Pd$_{2}$Au$_{3}$ [#139] / DFT-PBEsol / shear modulus (Hill average) 44.64 GPa / Young's modulus (Hill average) 124.1 GPa / elastic constant C11 251.1 GPa / elastic constant C12 137.1 GPa / elastic constant C13 173.8 GPa / elastic constant C33 218.8 GPa
AuCs$_{4}$Br$_{3}$ [#65] / PET-OMat-S (machine-learned potential) / shear modulus (Hill average) 4.92 GPa / Young's modulus (Hill average) 12.68 GPa / Poisson's ratio (Hill average) 0.288 / longitudinal speed of sound in a polycrystal 2.043 km/s / transverse speed of sound in a polycrystal 1.115 km/s / elastic Debye temperature 100.0 K
Ca4AsS2Cl [I4/mmm] / PET-MAD-S 1.6 (machine-learned potential) / shear modulus (Hill average) 33.45 GPa / Young's modulus (Hill average) 81.54 GPa / elastic constant C11 116.7 GPa / elastic constant C12 18.84 GPa / elastic constant C13 18.69 GPa / elastic constant C33 91.75 GPa
CdZn$_{5}$S$_{4}$Te$_{2}$ [#8] / DFT-PBEsol / shear modulus (Hill average) 26.99 GPa / Young's modulus (Hill average) 70.94 GPa / highest zone-centre vibration of the computed cell 316.6 cm⁻¹ / energy of mixing from Zn3S2Te and Cd3S2Te in the Imm2 structure 12.55 meV/atom / Poisson's ratio (Hill average) 0.314 / longitudinal speed of sound in a polycrystal 4.451 km/s